Calculated properties

formula & space group & case & functional & remark & result \\
\hline
hexagonal AlN & P6_3mc & cleavage fracture on (11-22) planes, wurtzite structure, a corrugated cut whose sides interlock by 0.31 Å, with Al outermost on one side and N on the other & r2SCAN & this cut was chosen for its relaxed work, and a flat one may break fewer bonds & traction (at a rigid opening of 1.05 Å) 50.6 GPa; traction (at a rigid opening of 1.4 Å) 36.8 GPa; traction (at a rigid opening of 1.9 Å) 19.3 GPa; traction (at a rigid opening of 2.6 Å) 3.77 GPa; traction (at a rigid opening of 3.6 Å) 0.93 GPa \\
Fe & Im-3m & cleavage through a sheet of interstitial H in the (110) plane, 4.55 H per nm² or 1 per 4 primitive cells of the plane, neutral cell, cut between atomic planes 1.97 Å apart & PBEsol & - & traction (at a rigid opening of 0.25 Å) 30.1 GPa; traction (at a rigid opening of 0.45 Å) 38.1 GPa; traction (at a rigid opening of 0.53 Å) 38.7 GPa; traction (at a rigid opening of 0.65 Å) 37.8 GPa; traction (at a rigid opening of 0.9 Å) 31.9 GPa; traction (at a rigid opening of 1.4 Å) 17.9 GPa \\
cubic Ni3Si & Pm-3m & cleavage fracture on (111) planes, L12 structure, cut between atomic planes 2.00 Å apart, with Ni and Si outermost on both sides & r2SCAN & r2SCAN probably overstates the clean faces' magnetism & traction (at a rigid opening of 1.4 Å) 13.9 GPa; traction (at a rigid opening of 1.9 Å) 7.36 GPa; traction (at a rigid opening of 2.6 Å) 2.38 GPa; traction (at a rigid opening of 3.6 Å) 0.26 GPa \\
CoSi2 & Fm-3m & cleavage through a sheet of Zr on Co sites in the (111) plane, fluorite-type structure, 2.05 Zr per nm² or 1 per 4 primitive cells of the plane, neutral cell, cut between atomic planes 1.53 Å apart, with Si outermost on both sides & r2SCAN & - & traction (at a rigid opening of 0.25 Å) 24.3 GPa; traction (at a rigid opening of 0.45 Å) 28.2 GPa; traction (at a rigid opening of 0.65 Å) 25.6 GPa; traction (at a rigid opening of 0.9 Å) 19.4 GPa; traction (at a rigid opening of 1.4 Å) 7.90 GPa; traction (at a rigid opening of 2.2 Å) 2.15 GPa \\